First-principles data

CdZnSSe (space group P3m1) by MACE-MPA-0 (machine-learned potential) -> bulk modulus K 48 GPa